DFT results

[HSE06] Cu3Co(11-20) slab in P-6m2, slab thickness = 6.2 Å (remark: doubtful: the cells may be in different spin or electronic states, so their differences needn't come from the stated change): mean density of states in a window of roughly ±0.2 eV centred on EF = 0.276 states/eV per atom, spin polarization P close to the Fermi level = -6.33 %, maximum site-projected spin moment = 2.188 Bohr magnetons
[HSE06] AuV4C2S(11-20) slab in P-6m2, slab thickness = 6.0 Å: computed band-gap energy = 0.00 eV
[optB88-vdW] W4TaS8Se2 in Cm, 2D form, 1-layer-thick film: mean density of states in a window of roughly ±0.2 eV centred on EF = 0.242 states/eV per atom
[PET-MAD-S 1.6 (machine-learned potential)] CuY2As2(11-20) slab in P63/mmc, slab thickness = 6.1 Å: surface energy = 1.34 J m-2
[LDA] IrMn2Si(110) slab in F-43m, slab thickness = 4.1 Å: net spin moment = 1.90 Bohr magnetons per atom
[r²SCAN] Al3Ru2Mg in P4/mmm, substitutional calcium impurity at the magnesium site (Ca_Mg), sublattice concentration 1/9 (remark: doubtful): mean density of states in a window of roughly ±0.4 eV centred on EF = 0.243 states/eV per atom
[r²SCAN] BaPtZn3 in Cmc21, (110) surface, 8.1 Å film (remark: doubtful): mean density of states in a window of roughly ±0.2 eV centred on EF = 0.318 states/eV per atom
[optPBE-vdW] MgZrAu6 in C2/m, Ta substituting for Zr, 1 in 4: mean density of states in a window of roughly ±0.4 eV centred on EF = 0.385 states/eV per atom
[OFR2] Al3Cu2 in P-3m1, substitutional rhenium impurity at the aluminum site (Re_Al) (6-fold site), sublattice concentration 1/18: mean density of states in a window of roughly ±0.4 eV centred on EF = 0.329 states/eV per atom
[r²SCAN] Y3GeC in Cmcm, neutral germanium antisite on the carbon site (Ge_C), supercell size: 30 atoms, reference: pure elements: E_form = 0.31 eV
[HSE06] HgAgRbTe2(100) slab in C2/m, slab thickness = 13.7 Å (remark: doubtful: it includes the strain energy of another functional's geometry): surface energy = 0.12 J m-2
[r²SCAN] ZnMn2O6(10-10) slab in P-31m, slab thickness = 12.4 Å: net spin moment = 0.44 Bohr magnetons per atom